Q: What does WC give for tetragonal Ag1 As1 Ga2 Se2 (100) (I-4m2) (d_slab = 10.0 Å)?
A: The electron work function is 4.5 eV.

Q: What does PET-OMat-S (machine-learned potential) give for CoNiB2 (Pmc21)?
A: The compression modulus is 278 GPa.

Q: What does HISS give for CaMgIn (I4/mmm)?
A: The electronic DOS in a window of about ±0.4 eV centered on the Fermi energy is 0.514 states/eV per atom.

Q: What does r²SCAN give for a N_Ni center (site 1 of 2) in rhombohedral Ni4 O8 Sr1 (R-3m) (dopant: N, 25%)?
A: The electronic DOS in a window of about ±0.4 eV centered on the Fermi energy is 0.150 states/eV per atom, the electron spin polarization in an energy window around EF is 16.58 %, the M_tot per cell is 3 μB and the maximum local spin moment is 1.782 μB.

Task: estimate the PBEsol+DMFT result for a V_Mn^× center in cubic Fe4 Mn1 Ti1 (F-43m) (simulation box of 24 atoms).
Answer: maximum long-time d-shell magnetic moment in the paramagnetic phase 3.348 μB and largest instantaneous d-shell moment m_inst 3.559 μB

Task: estimate the LDA result for a V_Br^× center in monoclinic As1 Br1 Cd3 Cl2 (Pm) (28-atom cell, chemical potentials of the pure elements) (remark: doubtful: it includes the strain energy of another functional's geometry).
Answer: formation energy 3.6 eV

Q: What does optB86b-vdW give for post-perovskite calcium stannate (110) (d_slab = 6.0 Å) (remark: doubtful: it includes the strain energy of another functional's geometry)?
A: The specific surface energy is 1.6 J/m².

Q: What does PBEsol give for tetragonal Co1 Fe4 Ni1 Pd2 (P4/mmm)?
A: The mean atomic volume is 12 A^3/atom.

Task: estimate the HSE06 result for an O_F center in α-aluminum fluoride (1-in-24 replacement).
Answer: unit-cell parameter a 4.988 angstrom, lattice constant c 12.52 angstrom, average distance from the dopant site to its 2 nearest neighbors 1.850 angstrom and change in average atomic volume 0.212 %

Q: What does OFR2 give for a neutral As-on-Cd antisite (4-fold site) in KCd4As3 (R-3m) (32-atom cell)?
A: The electronic DOS in a window of about ±0.4 eV centered on the Fermi energy is 0.129 states/eV per atom.

Q: What does r²SCAN give for a V_Pd^× center (next to 4 Cu, 4 Pd and 4 Sn) in monoclinic Cu3 Pd4 Sn2 (C2/m) (simulation box of 36 atoms)?
A: The electronic DOS in a window of about ±0.4 eV centered on the Fermi energy is 0.337 states/eV per atom.

Task: estimate the r²SCAN+SOC result for a neutral Mg vacancy in SrMg2YAu4 (R-3m) (32-atom cell, from the pure elements) (remark: doubtful).
Answer: formation energy 1.5 eV

Q: What does HSEsol give for a V_In^× center in monoclinic Cs2 I4 In1 Rb1 (P2/m) (simulation box of 32 atoms)?
A: The calculated widest DOS gap near the Fermi level EF is 3.196 eV, the M_tot per cell is 1 μB and the maximum local spin moment is 0.155 μB.

Task: estimate the LDA+U result for a sheet of trigonal Br6 Li2 U1 (P-31c) (1 layer thick) (remark: not the ground state).
Answer: conduction band minimum below the vacuum level 5.0 eV

Q: What does HISS+SOC give for a sheet of monoclinic Mo1 S6 Sn1 W1 (Cm) (1 layer thick)?
A: The IP is 6.4 eV.

Task: estimate the HSE06 result for a Tl_In center in tetragonal Al1 Ga3 In2 Sb6 (P-4m2) (dopant: Tl, 12.5%) (remark: doubtful: the k-mesh, or the interpolation on it, may be too coarse).
Answer: calculated widest DOS gap near the Fermi level EF 0.546 eV and calculated ε(lowest unoccupied) − ε(highest occupied) 0.546 eV